{"compound": "Nb3VS4Se4", "system": "sheet", "method": "DFT-PBE", "remark": "doubtful: the cell and its end members may not have kept one structure", "enthalpy of mixing from the two-dimensional end members VSSe and NbSSe of the same structure type [meV per atom]": 3.325}